Task: estimate the r²SCAN result for Sc6Cu4AlIn [I4/mmm].
Answer: mixing energy relative to Sc3Cu2Al and Sc3Cu2In in the P4/mmm structure 6.812 meV per atom